First-principles data

Ba2Pd3Ga (Pmm2)
functional: HSE06
V/N: 27 Å^3/atom